Simulation summary

Compound; Symmetry; Case; Method; Ionization potential (IP) [eV]
cobalt diphosphide; P2_1/c; (001)-oriented surface, top layer P, then P and Co, from the bulk band edges; r²SCAN; 5.38